Calculated properties

r2SCAN+SOC gives the Hf2InN(11-20) surface (space group R3m, #160) (thickness t = 4.8 Å) (remark: doubtful: it includes the strain energy of another functional's geometry) a surface energy σ of 1.79 J m-2.